DFT results

When BaPbTiSnO₆ (space group Pmmm) is calculated with PBEsol+U (remark: doubtful: the cell and its end members may not have kept one structure), the mixing energy relative to Ba₂TiSnO₆ and Pb₂TiSnO₆ in the P4/mmm structure is 1.043 meV/atom.